Calculated properties

F on N's site next to Mn on Ga's site in wurtzite GaN (space group P63mc) (charge +2, spin 2, about Cs symmetry, nucleus: Ga with 4 N at 1.93 to 1.95 Å, 3.25 Å from the atom with the most spin, mean of 2 alike) was studied in HSE06 hybrid DFT (remark: the isotropic part lacks core polarization), where its isotropic ⁶⁹Ga hyperfine coupling a equals 16.6 MHz and its axial ⁶⁹Ga hyperfine coupling b (A∥ = a + 2b) equals 1.23 MHz.
Within r2SCAN ΔSCF on r2SCAN+rVV10 geometries, a surface Cl atom (bonded to Ti of the adsorbate; 2.8 Å above the adsorbate-free surface's top heavy atom) beside reacted TiI4 (split into ClI3Ti (with Cl from the slab, with no bond to the surface) and I (on Si)) on Si(100)-(2×1) with the dangling bond of every dimer atom saturated by one Cl (coverage 0.85 per nm²) (remark: its lab check passed, but had no case like this; other products may be lower) is found to have a core-level Cl 2p3/2 binding energy (from the vacuum level of the adsorbate-free surface, calibrated to one measured line) of 204.55 eV.
An isolated [10-10] wire in vacuum, 1.05 nm in diameter, of hexagonal Re (space group P63/mmc, hexagonal) (28 atoms per repeat, 300 K, current along the wire) was studied in PBEsol + non-self-consistent spin-orbit coupling on rescaled r2SCAN geometries (remark: not checked against measurements; functionals differ widely on its moments), where its ballistic conductance (Fermi level shifted by -0.2 eV) equals 3.77 G₀, its ballistic conductance (Fermi level shifted by -0.1 eV) equals 4.77 G₀, its ballistic conductance (Fermi level shifted by +0.1 eV) equals 5.90 G₀ and its ballistic conductance (Fermi level shifted by +0.2 eV) equals 5.15 G₀.
Vacancy-assisted Sb migration in orthorhombic IrSi (space group Pnma, orthorhombic) (on Si's site, paired with a vacancy of Si, axes b < a < c) was studied in r2SCAN meta-GGA (remark: this method missed its lab check; an upper bound), where its activation energy of diffusion at a fixed vacancy concentration equals 1.05 eV.
Within r2SCAN molecular dynamics, a recoiling Te atom in Sb2Te3 (tetradymite structure, bonded to 3 Sb, 140-atom cell at 0 K, at r2SCAN+rVV10's lattice, kicked about 3° off [0001], 53° from pointing at a bonded neighbour, on a line that passes 2.3 Å from the Te atom 3.8 Å ahead) (remark: not checked against measurements; from the kinematics of one head-on collision with a free atom) is found to have a minimum Xe ion energy to give the threshold recoil (for any lasting damage) of 11.4 eV and a minimum electron energy to give the threshold recoil (for any lasting damage) of 458 keV.
Substitutional Si on the O site (Si(O)) in tetragonal rutile SnO2 was studied in DD-RSH-CAM (remark: this charge state isn't settled), where its displacement of the Si atom from the lattice site (charge +6) equals 1.70 Å, its displacement of the Si atom from the lattice site (charge +4) equals 1.74 Å, its distance from the Si atom to its nearest neighbour, O (charge +2) equals 1.62 Å and its displacement of the Si atom from the lattice site (charge +2) equals 2.09 Å.
Within RPBE//rev-vdW-DF2, HCOOH* → COOH* + H* on Ir(211) precovered with 1.6 hfac nm⁻² (1.82 nm² cell, hfac: hexafluoroacetylacetonate) (remark: not checked against measurements) is found to have a reaction energy (each species adsorbed separately) of -0.80 eV.
Within HSE06 hybrid DFT, La on Al's site next to interstitial Cu in α-Al2O3 (space group R-3c) (charge +3, spin 1, about C1 symmetry, nucleus: La with 9 O at 2.12 to 2.89 Å, part of the defect, 4.09 Å from the atom with the most spin) (remark: hardly checked against measurements for such a metal; the isotropic part lacks core polarization) is found to have a principal ¹³⁹La hyperfine value (smallest in size) of 2.06 MHz, a principal ¹³⁹La hyperfine value (middle in size) of 2.18 MHz and a principal ¹³⁹La hyperfine value (largest in size) of 11.0 MHz.
diffusion of the interstitial O along the (101)[010] symmetric tilt grain boundary in θ-CuAl2 was studied in RPBE (remark: not checked against measurements; a lower structure of the clean boundary exists), where its segregation energy from the same defect in bulk CuAl2 (negative if bound) equals -0.50 eV.
Within rev-vdW-DF2, N(CH3)2* → CH3NCH2* + H* on O-precovered, Si-terminated Mo3Si(110) (11.8 O/nm²) (1.35 nm² cell) (remark: this method missed its lab check on clean surfaces' barriers; the surface itself rearranges; the layer has a lower arrangement that the search missed) is found to have an activation barrier from the adsorbed reactant of 1.05 eV.
Rh on Ti's site in Ti2AlN (space group P63/mmc) was studied in PBEsol on r2SCAN geometries (remark: not checked against measurements), where its solution energy (against bulk Rh and bulk Ti) equals 2.11 eV.
hydrolytic Ge–N bond cleavage with H3O⁺ in acidic aqueous solution (oxidised germanium nitride surface modelled as a GeF3-NH2 cluster) (3 further explicit waters, etchant at 1 mol/L, associative path) was studied in ωB97M-V/C-PCM//B3LYP-D4 (remark: this method missed its lab check), where its Gibbs energy of the fourth transition state relative to the separated reactants (Ge-N breaks and 2 H transfers, 25 °C) equals 43.8 kJ/mol and its Gibbs energy of the product complex relative to the separated reactants (25 °C) equals -67.4 kJ/mol.
A hydroxyl's O at interstitial H (charge +1) in amorphous 1:2:1 indium-gallium-zinc oxide was studied in LAK with a full core hole on r2SCAN geometries (remark: such values missed their lab check; a learned potential made the glass; some sites include a lasting rearrangement of the glass), where its onset of the O K-edge absorption (where the cross-section reaches 0.25 Mb, with 1 eV broadening, calibrated to ZnO's measured peak, mean over 32 sites) equals 533.77 eV, its onset of the O K-edge absorption (where the cross-section reaches 0.25 Mb, with 1 eV broadening, calibrated to ZnO's measured peak, lowest of 32 sites) equals 532.90 eV, its onset of the O K-edge absorption (where the cross-section reaches 0.25 Mb, with 1 eV broadening, calibrated to ZnO's measured peak, highest of 32 sites) equals 534.45 eV, its scatter (1σ) of the onset of the O K-edge absorption (over 32 sites) equals 0.39 eV, its onset of the O K-edge absorption (where the cross-section reaches 0.25 Mb, with 1 eV broadening, calibrated to ZnO's measured peak, mean over the 8 sites where it's bonded to 2 Ga) equals 534.05 eV and its onset of the O K-edge absorption (where the cross-section reaches 0.25 Mb, with 1 eV broadening, calibrated to ZnO's measured peak, mean over the 5 sites where it's bonded to 1 Ga and 1 Zn) equals 533.80 eV.
The band of the Si-O stretch of OH bonded to Si (mixed with the motion of the slab's own bonds; bend of OH bonded to Si; the higher in wavenumber of 2 such; 6 modes per cell) at the reacting site after the step Zr-O-H* + HfCl4 → Zr-O-HfCl3* + HCl (earlier: ZrCl4 binds at O-H and loses Cl as HCl, then H2O replaces the grafted group's Cl with OH, releasing HCl (three times)) on Q³ α-cristobalite SiO2(101) surface (4.9 SiOH nm⁻²) (1.6 nm² cell) was studied in DFT (PBEsol) (remark: such values missed their lab check in r2SCAN+rVV10; the product may have lower forms), where its harmonic wavenumber (intensity-weighted mean) equals 961 cm-1.
Within r2SCAN+rVV10, the removal of one surface atom as H2O(g) on rearranged form of bare monoclinic HfO2(001), after adsorbing 11.4 HBr per nm² (1.05 nm² cell) (remark: not checked against measurements; a rebuilt layer, which a real surface needn't reach; an upper bound) is found to have a removal energy (at the easiest site found, with any ligands taken from the surface) of 1.21 eV.
Within PBEsol on HSE06 geometries, a Na–Na defect pair (Na(Zn)–Na(Zn)) in zincite (ZnO) (charge -1, spin 1/2, about Cs symmetry, nucleus: Zn with 4 O at 1.92 to 1.99 Å, 3.08 Å from the atom with the most spin) (remark: another electronic state than HSE06's; the isotropic part lacks core polarization) is found to have an isotropic ⁶⁷Zn hyperfine coupling a of -2.87 MHz and an axial ⁶⁷Zn hyperfine coupling b (A∥ = a + 2b) of -0.18 MHz.